r²SCAN gives Mn2Ir (Cmmm) a magnetization M of 0.00 μB/atom. r²SCAN predicts that CrSi2N4 (P63/mmc) has a magnetization M of 0.00 μB/atom.